Formula & Functional & Remark & Result \\
\hline
substitutional fluorine on the selenium sublattice of an unsupported 2H-WSe$_2$ monolayer at 4% tensile biaxial strain & r2SCAN+rVV10 & not checked against measurements & E$_{form}$ (neutral, F$_2$(g) and Se(s) reservoirs) -0.34 eV \\
an adatom of Ge on free-standing monolayer 2H-MoTe2 & rev-vdW-DF2 & not checked against measurements & formation energy when neutral (from diamond-structure Ge) 2.54 eV \\
h-BN (monolayer, freestanding) with Ga_B and an adjacent H adatom & r2SCAN+rVV10 & depends on the cell's size; a lower bound, as the guest's own compounds aren't counted; not checked against measurements & formation energy when neutral (B-rich, with Ga from solid Ga and H from H2 gas) 4.61 eV; formation energy when neutral (N-rich, with Ga from solid Ga and H from H2 gas) 1.93 eV \\
substitutional Fe on the Hf site in freestanding 1T-HfSe$_2$ monolayer & rev-vdW-DF2 & depends on the cell's size; a lower bound, as the guest's own compounds aren't counted; not checked against measurements & E$_{form}$ of the neutral defect, Hf-rich, Fe reference: bcc bulk 4.49 eV; E$_{form}$ of the neutral defect, Se-rich, Fe reference: bcc bulk 0.67 eV \\
adjacent Hf_Mo–O_S complex in free-standing monolayer 2H-MoS$_2$ & rev-vdW-DF2 & a lower bound, as the guest's own compounds aren't counted; not checked against measurements & energy to form the neutral defect at the Mo-rich limit, taking Hf from its hcp phase and O from gaseous O$_2$ -3.41 eV; energy to form the neutral defect at the S-rich limit, taking Hf from its hcp phase and O from gaseous O$_2$ -4.75 eV \\
S on Te's site in free-standing monolayer GaTe & r2SCAN+rVV10 & a lower bound, as the guest's own compounds aren't counted; not checked against measurements & formation energy of the neutral defect (Ga-rich, S from α-S) -1.26 eV; formation energy of the neutral defect (Te-rich, S from α-S) -0.55 eV \\
P_W point defect in suspended monolayer 2H-WS$_2$ & r2SCAN+rVV10 & a lower bound, as the guest's own compounds aren't counted; not checked against measurements & zero-charge formation energy under tungsten-rich conditions, with phosphorus from black phosphorus 5.33 eV; zero-charge formation energy under sulfur-rich conditions, with phosphorus from black phosphorus 2.78 eV \\
tellurium substituting for sulfur in a free-standing 2H Janus WSSe single layer & HSE06 & not checked against measurements & E$_f$^0 referenced to solid tellurium and α-sulfur 1.11 eV \\
nickel ad-atom on a single freestanding sheet of 2H-phase WTe$_2$ & r2SCAN+rVV10 & the same atoms are lower as another defect; not checked against measurements & ΔH$_f$(q = 0) vs fcc Ni 2.05 eV \\
CH_Se in free-standing monolayer 1T-ZrSe$_2$ & r2SCAN+rVV10 & depends on the cell's size; not checked against measurements & formation energy when neutral (from graphite, H2 gas and solid Se) 3.04 eV \\